{"compound": "InGaZnO4 with an amorphous structure", "system": "O atom (bonded to 3 In and 1 Ga at 1.83 to 2.27 Å), defect-free quenched configuration #5", "method": "r²SCAN", "remark": "such values missed their lab check; a learned potential made the glass", "nuclear quadrupole coupling constant C_Q of ¹⁷O [MHz]": -2.23, "EFG tensor asymmetry": 0.70}